According to r2SCAN, B$_{\mathrm{As}}$ in cubic gallium arsenide (defect charge of -2) has an interatomic separation r(B-Ga) for the 4 Ga atoms closest to B of 2.08 Å and a B–Ga stretching force constant for the 4 nearest Ga neighbors of 7.8 eV/Å².